[HSE06 on r²SCAN geometries] amorphous In-Ga-Zn oxide (In:Ga:Zn = 4:2:3), In atom (bonded to 6 O; to 5 O without the defect; 2.05 Å from the defect) at an O vacancy (charge +2; the missing O was bonded to 3 In and 1 Ga; nearest metals In at 2.0 Å, In at 2.4 Å, In at 2.7 Å, Ga at 2.9 Å and In at 3.2 Å) (remark: such values missed their lab check, which had only other elements; a learned potential made the glass; the sign means little, as η is near 1): QCC C_Q for In-115 = -180 MHz
[LAK on r²SCAN geometries] amorphous In-Zn-O with In:Zn = 5:1, In atom (bonded to 5 O; 2.70 Å from the defect) at interstitial H (charge -1; as H on metal; nearest metals In at 2.0 Å, In at 2.0 Å, In at 2.7 Å, In at 3.1 Å and In at 3.2 Å) (remark: such values missed their lab check, which had only other elements; a learned potential made the glass; usually not the lowest form at this charge; includes a lasting rearrangement of the glass; the sign means little, as η is near 1): QCC C_Q for In-115 = 253 MHz
[DFT-r2SCAN] In2O3 (amorphous), In atom (bonded to 5 O at 2.08 to 2.18 Å), quenched, defect-free, sample ID 2 (remark: such values missed their lab check, which had only other elements; a learned potential made the glass): QCC C_Q for In-115 = 267 MHz, ηQ = 0.35
[r²SCAN with semicore states] underdense amorphous InGaZnO4 of density 5.53 g/cm³, In atom (bonded to 6 O at 2.10 to 2.26 Å), quenched, defect-free, sample ID 1 (remark: such values missed their lab check, which had only other elements; a learned potential made the glass): QCC C_Q for In-115 = 206 MHz
[DFT-r2SCAN] non-crystalline In–Ga–Zn oxide with [In]:[Ga]:[Zn] = 2:2:1, In atom (bonded to 6 O at 2.11 to 2.49 Å), quenched, defect-free, sample ID 2 (remark: such values missed their lab check, which had only other elements; a learned potential made the glass): QCC C_Q for In-115 = -106 MHz, ηQ = 0.39
[DFT-r2SCAN] amorphous In-Zn-O with In:Zn = 1:3, In atom (bonded to 6 O; 3.16 Å from the defect) at an O vacancy holding one H (charge -1; as H on metal; the missing O was bonded to 1 In and 3 Zn; nearest metals Zn at 1.5 Å, Zn at 2.0 Å, Zn at 2.1 Å, In at 2.1 Å and In at 3.5 Å) (remark: such values missed their lab check, which had only other elements; a learned potential made the glass; it may ionize in a larger cell; metals trap two of the electrons, and in HSE06 such forms are almost never as stable as charge +1): QCC C_Q for In-115 = -339 MHz, ηQ = 0.42
[DFT-r2SCAN] amorphous In-Zn-O with In:Zn = 2:1, In atom (bonded to 6 O; 3.87 Å from the defect) at an O vacancy holding one H (charge -1; as H on metal; the missing O was bonded to 3 In and 1 Zn; nearest metals Zn at 1.8 Å, In at 1.8 Å, In at 2.2 Å, Zn at 2.9 Å and In at 3.2 Å) (remark: such values missed their lab check, which had only other elements; a learned potential made the glass; it may ionize in a larger cell; metals trap two of the electrons, and in HSE06 such forms are almost never as stable as charge +1): QCC C_Q for In-115 = 230 MHz, ηQ = 0.62
[DFT-r2SCAN] non-crystalline In–Ga–Zn oxide with [In]:[Ga]:[Zn] = 10:1:1, In atom (bonded to 6 O; 3.81 Å from the defect) at interstitial H (charge -1; as a hydroxyl; nearest metals In at 2.6 Å, Ga at 2.7 Å, In at 2.7 Å, In at 2.7 Å and In at 2.8 Å) (remark: such values missed their lab check, which had only other elements; a learned potential made the glass; it may ionize in a larger cell; metals trap two of the electrons, and in HSE06 such forms are almost never as stable as charge +1): QCC C_Q for In-115 = 200 MHz, ηQ = 0.55
[DFT-r2SCAN] non-crystalline In–Ga–Zn oxide with [In]:[Ga]:[Zn] = 3:2:1, In atom (neighbours O at 2.12, 2.16, 2.16 and 2.22 Å; H at 1.79 Å; nearest metal In at 3.23 Å; 1.79 Å from the defect) at an O vacancy holding one H (charge -1; as H on metal; the missing O was bonded to 2 In, 1 Ga and 1 Zn; nearest metals Ga at 2.1 Å, In at 2.1 Å, Zn at 2.4 Å, In at 2.5 Å and In at 3.6 Å) (remark: such values missed their lab check, which had only other elements; a learned potential made the glass; metals trap two of the electrons, and in HSE06 such forms are almost never as stable as charge +1; includes a lasting rearrangement of the glass): QCC C_Q for In-115 = 375 MHz, ηQ = 0.52
[r²SCAN with semicore states] non-crystalline In–Ga–Zn oxide with [In]:[Ga]:[Zn] = 3:1:1, In atom (bonded to 6 O at 2.06 to 2.57 Å), quenched, defect-free, sample ID 4 (remark: such values missed their lab check, which had only other elements; a learned potential made the glass): QCC C_Q for In-115 = 309 MHz
[r²SCAN with semicore states] amorphous In-Ga-Zn oxide (In:Ga:Zn = 3:1:2), In atom (bonded to 5 O at 2.06 to 2.29 Å), defect-free, quenched sample 1 (remark: such values missed their lab check, which had only other elements; a learned potential made the glass): QCC C_Q for In-115 = -264 MHz
[HSE06 on r²SCAN geometries] amorphous In-Ga-O with In:Ga = 1:1, In atom (bonded to 4 O; to 5 O without the defect; 3.89 Å from the defect) at an O vacancy holding one H (charge -1; as H on metal; the missing O was bonded to 1 In and 2 Ga; nearest metals In at 1.5 Å, Ga at 1.7 Å, Ga at 2.7 Å, Ga at 3.5 Å and In at 3.7 Å) (remark: such values missed their lab check, which had only other elements; a learned potential made the glass; metals trap two of the electrons, and in HSE06 such forms are almost never as stable as charge +1): QCC C_Q for In-115 = 279 MHz
[HSE06 on r²SCAN geometries] non-crystalline In–Ga–Zn oxide with [In]:[Ga]:[Zn] = 2:1:1, In atom (bonded to 5 O at 2.05 to 2.26 Å), quenched, defect-free, sample ID 6 (remark: such values missed their lab check, which had only other elements; a learned potential made the glass): QCC C_Q for In-115 = -156 MHz
[LAK on r²SCAN geometries] amorphous In-Ga-Zn oxide (In:Ga:Zn = 1:1:2), In atom (bonded to 5 O; to 6 O without the defect; 3.31 Å from the defect) at interstitial H (charge +1; as a hydroxyl; nearest metals Ga at 2.4 Å, Zn at 2.5 Å, Ga at 3.2 Å, In at 3.3 Å and In at 3.6 Å) (remark: such values missed their lab check, which had only other elements; a learned potential made the glass): QCC C_Q for In-115 = 294 MHz
[HSE06 on r²SCAN geometries] amorphous In-Ga-Zn oxide (In:Ga:Zn = 5:1:3), In atom (with a share of the trapped electrons; neighbours O at 2.07, 2.22, 2.23, 2.36 and 2.42 Å; nearest metal In at 3.01 Å; 2.06 Å from the defect) at an O vacancy (charge 0; the missing O was bonded to 4 In; nearest metals In at 1.7 Å, In at 1.9 Å, In at 2.1 Å, In at 2.6 Å and Zn at 3.2 Å) (remark: such values missed their lab check, which had only other elements; a learned potential made the glass; it may ionize in a larger cell): QCC C_Q for In-115 = -284 MHz, ηQ = 0.86
[HSE06 on r²SCAN geometries] amorphous In-Ga-O with In:Ga = 3:1, In atom (bonded to 5 O; 3.28 Å from the defect) at an O vacancy (charge 0; the missing O was bonded to 3 In and 1 Ga; nearest metals Ga at 1.5 Å, In at 1.8 Å, In at 2.4 Å, In at 3.3 Å and Ga at 3.3 Å) (remark: such values missed their lab check, which had only other elements; a learned potential made the glass): QCC C_Q for In-115 = -278 MHz